Computed values

[r²SCAN+rVV10//rev-vdW-DF2] Hf(cyclo[CCHCHCHCH])Cp(NH)Cl adsorbed on Hf/N-terminated HfN(100) (remark: the same calculation in rev-vdW-DF2 missed its lab check): E_form (ref. Hf(s), CH₄(g), HCl(g), NH₃(g), H₂(g)) = 5.22 eV
[binary-encounter-Bethe (BEB) theory on G0W0 levels//ωB97X-D3(BJ)] gaseous SnCl4(PMe3), name: tetrachloro(trimethylphosphine)tin (remark: this method missed its lab check): peak total electron-impact ionisation cross-section = 30.6 Å²
[ωB97X-D3(BJ)] gas-phase reaction SiF₄ + CH₃C(O)OH → SiF₃OC(CH₃)(O) + HF: S(TS) − S(separated reactants) at 298 K and 1 bar on the singlet spin surface = -160.0 J/(mol K), ΔZPE‡ (singlet, relative to separated reactants) = -0.4 kJ/mol
[harmonic transition-state theory on rev-vdW-DF2] (CH₃)₂NNH₂(ads) → CH₃N(CH₂)NH₂(ads) + H(ads) on Ru(0001) at a CO precoverage of 9.8 nm⁻², 1.02 nm² cell (remark: this method missed its lab check on clean surfaces' barriers; the layer rearranges into a higher form than its reference, and a lower one may exist; any barrier to entering the layer is left out; may be too fast, as any rise to the separated fragments isn't counted): log10(reaction probability per collision from the gas) at 300 °C, site blocking by the layer ignored = 0.0
[DD-PBE0] V_O in amorphous In-Si-O (In:Si = 5:1 at. ratio) (remark: a learned potential made the glass; not checked against measurements; leaves out sites that trap nothing; some of its traps are shallow in r2SCAN, and may ionise in a larger cell): standard deviation of the ε(+2/0) transition level across defect sites = 0.53 eV, standard deviation of the (+2/0) charge transition level over sites, after any downhill hop in each charge state = 0.47 eV, σ of the (+2/0) transition level over sites, same site for both charge states = 0.54 eV
[PBEsol] bare monoclinic HfO2(-111), band of the antisymmetric Hf-O stretch of O bonded to three Hf (mixed with the skeletal bend at Hf bonded to seven O; one mode per cell) at the reacting site before the step HfCl3* → HfCl2* + Cl* (earlier: HfCl4 dissociates at its bond to Cl), 1.3 nm² cell: mean length of the bonds involved in the stretch = 1.953 Å
[r2SCAN] Nb in Im3̄m, cubic, in tension along [100], other stresses relaxed (remark: past the first instability in r2SCAN): true tensile stress at 5% strain = 7.36 GPa
[r2SCAN] amorphous In-Zn oxide (In:Zn = 5:1), O atom (bonded to 4 In; 3.28 Å from the defect) at interstitial H (charge +1; as a hydroxyl; nearest metals In at 2.7 Å, Zn at 2.7 Å, In at 2.8 Å, In at 2.9 Å and In at 3.2 Å) (remark: such values missed their lab check; a learned potential made the glass; includes a lasting rearrangement of the glass): oxygen-17 quadrupolar coupling C_Q = -2.22 MHz, η_Q = 0.48
[HSE06] a Si dangling bond (backed by three O) near the interface of SiO2 on Si0.75Ge0.25(001) strained to Si, 3.6 Å into the amorphous SiO2 from interface 2, total charge 0, reaction: Si• + NH3 → Si-NH2 + H (remark: one path at one site in one model; the bonds that change differ from those named; more than one step, with one saddle converged; the products have a lower arrangement; not checked against measurements): barrier height for the reverse reaction = 0.20 eV
[r²SCAN on HSE06 geometries] 4H-SiC in P6₃mc, hexagonal, pair made of Mg at the Si position and the F interstitial, 4H polytype, charge 0, spin 1/2, on the quasi-cubic site of Si, about Cs symmetry, nucleus: C with 3 Si at 1.81 to 1.83 Å and 1 Mg at 2.02 Å, 3.61 Å from the atom with the most spin, mean of 2 alike (remark: in a test radical the isotropic part was over 25% off the all-electron value): ¹³C Fermi contact term a = 5.29 MHz, ¹³C anisotropic hyperfine parameter b (A∥ = a + 2b) = 4.57 MHz
[transition-state theory on r²SCAN+rVV10] GeS₂ glass, reaction Ge-S + H2S → Ge-SH + H-S of one molecule with one Ge-S bond, at one 2.26 Å bond picked as typical, with the attacked Ge bonded to 4 S, and the leaving S to 2 Ge at an angle of 82° to the bond (remark: not checked against measurements; a learned potential made the glass; no tunnelling or back reaction): lg A at 900 °C (prefactor A in s⁻¹, incl. ZPVE contribution) = 12.7
[harmonic transition-state theory on RPBE//rev-vdW-DF2] surface reaction SiH₂I₂_ad → SiH₂I_ad + I_ad on Si-terminated MoSi₂(112) (tetragonal phase) in the presence of 14.5 coadsorbed F per nm², 1.24 nm² cell (remark: the surface itself rearranges; an adsorbed state may be short-lived; the layer has a lower arrangement that the search missed; the layer rearranges into a higher form than its reference, and a lower one may exist; may include a further rebuilding of the surface; only an estimate, as no saddle converged; the reactant is unbound in this method, so this means little): log10 of the rate constant of the forward reaction in s⁻¹ at 200 °C = -47.9, log10 of the rate constant of the forward reaction in s⁻¹ at 300 °C = -37.5, log10 of the rate constant of the forward reaction in s⁻¹ at 400 °C = -30.1